DFT results

Within r2SCAN meta-GGA, PbHf<sub>2</sub>O<sub>6</sub> (P4<sub>2</sub>/mnm) is found to have a calculated VBM–CBM gap of 2.2 eV.
Within r2SCAN meta-GGA, DyTcB2 (Pnma) (remark: 4f levels left out) is found to have a calculated VBM–CBM gap of 0.0 eV.
V<sub>4</sub>ZnAl (P4/mmm) was studied in r2SCAN meta-GGA, where its calculated VBM–CBM gap equals 0.0 eV.
Within r2SCAN meta-GGA, ScMn<sub>2</sub>SiC (Cmcm) is found to have a calculated VBM–CBM gap of 0.0 eV.
Cu<sub>2</sub>Mg<sub>3</sub>S<sub>4</sub> (P4<sub>2</sub>/nmc) was studied in DD-r²SCANH with spin-orbit coupling, where its calculated VBM–CBM gap equals 2.6 eV.
Within GW (G₀W₀@r²SCAN), calcium hafnate (R-3) (start: r²SCAN) is found to have a calculated VBM–CBM gap of 7.3 eV.
Cu<sub>2</sub>Mg<sub>11</sub>S<sub>12</sub> (P-3m1) was studied in DD-r²SCANH with spin-orbit coupling, where its calculated VBM–CBM gap equals 3.4 eV.
Within r2SCAN meta-GGA, Zr<sub>6</sub>Re<sub>6</sub>AlSi<sub>5</sub> (P-62m) is found to have a calculated VBM–CBM gap of 0.0 eV.